DFT results

r2SCAN+U gives LiNiFeV2O8 (P1, no. 1) a swelling with the Li, against the emptied crystal of 6.7 %, a mean voltage for removing all the Li of 4.73 V, a mean binding energy of the Li of 4.73 eV per atom, an energy above rivals with all the Li removed of 67 meV per atom and an energy above rivals once emptied of Li of 67 meV per atom.